{"formula": "cubic Cu", "sg": "Fm3̄m, cubic", "case": "W_Cu center", "xc": "optB86b-vdW on r2SCAN geometries", "remark": "not checked against measurements", "W defect formation energy (reference: elemental bulk W) [eV]": 2.10}
{"formula": "tetragonal TiAl₃", "sg": "I4/mmm, tetragonal", "case": "Zr_Al center, the lowest of the inequivalent sites, rich limits set by the pure elements or spontaneous vacancies, ignoring other compounds", "xc": "RPBE on r2SCAN geometries", "remark": "not checked against measurements", "E_sol(Zr), Ti-rich, μ_Zr = E_bulk(Zr) [eV]": -0.06, "E_sol(Zr), Al-rich, μ_Zr = E_bulk(Zr) [eV]": 0.46}
{"formula": "cubic Ni₃Al", "sg": "Pm3̄m, cubic", "case": "B bound to the Al vacancy, B next to 8 Ni, including the vacancy's formation, B taken from α-rhombohedral B, removed Al referred to the pure element", "xc": "PBEsol on rescaled r2SCAN geometries", "remark": "not checked against measurements; run without spin, though r2SCAN would give the crystal moments", "heat of solution without zero-point correction [eV]": 2.39}
{"formula": "non-crystalline SiCN hydrogenated to 21 at.% H (cell formula Si₄₆N₃₂C₂₆H₂₈)", "case": "one NH3 molecule, at one cell's lowest site, centred 0.46 Å from the nearest atom of the undisturbed glass, closest contact H to N 1.43 Å", "xc": "rev-vdW-DF2 on r2SCAN+rVV10 geometries", "remark": "not checked against measurements; the glass is a bond-switching model; bonds of the glass change; for the intact gas, which may also react with the glass; counted from a lower form of the glass", "binding energy of the dissolved species in the host (free gas as zero, negative if bound) [eV]": -0.54}
{"formula": "NbAl3", "sg": "I4/mmm", "case": "O trapped at a vacancy of Al, the lowest of the inequivalent Al sites, O next to 4 Al and 1 Nb, including the vacancy's formation, O taken from O2 gas, removed Al referred to the pure element", "xc": "PBEsol on rescaled r2SCAN geometries", "remark": "not checked against measurements", "heat of solution without zero-point correction [eV]": 0.08, "ZPE-corrected solution energy (ZPE from r2SCAN) [eV]": 0.11}
{"formula": "interstitial Na in amorphous Si₃N₄", "case": "charge +1, Fermi level at mid-gap, mean over cells' lowest sites", "xc": "PBEsol on r2SCAN geometries", "remark": "not checked against measurements; a learned potential made the glass; the guest binds to a flaw of the glass in some cells", "formation energy in the Na-rich limit (bulk Na reference) [eV]": -0.87, "incorporation energy relative to an isolated Na atom [eV]": -2.02}
{"formula": "an extra Zn atom in silicon-rich hydrogenated amorphous silicon nitride (SiN:H) with 13% H", "case": "charge +1, Fermi level at mid-gap, mean over cells' lowest sites", "xc": "r2SCAN", "remark": "not checked against measurements; the glass is a bond-switching model", "formation energy in the Zn-rich limit (bulk Zn reference) [eV]": 2.21, "incorporation energy relative to an isolated Zn atom [eV]": 0.73}
{"formula": "interstitial Ta in amorphous Ta₂N", "case": "relaxed from the largest voids, mean over sites", "xc": "PBEsol on r2SCAN geometries", "remark": "not checked against measurements; a learned potential made the glass; the glass settled further at some sites", "formation energy in the Ta-rich limit (bulk Ta reference) [eV]": -0.13}